crystal; case; theory; remark; alloy formation energy referenced to the corresponding GeP and GeAs sheets [meV/atom]
Ge6As5P; sheet; PBE; -; 1.38
Ge2AsP; sheet; HSE06; doubtful: it includes the strain energy of another functional's geometry; 3.82